Formula; Space group; Functional; Remark; Bulk modulus [GPa]
BiAsO4; Pbcn; PBEsol; -; 124
In3GaAl2As6; P3m1; PET-MAD-S 1.6+D3(BJ) (machine-learned potential); -; 63
Ba3SrCa2F6; C2/m; SevenNet-l3i5 (machine-learned potential); doubtful: it relaxed to a cell whose proportions differ from the given one's by over 8%; 38
rhombohedral Al₅N₂As₂Sb; R3m; PET-OMAD-S (machine-learned potential); -; 78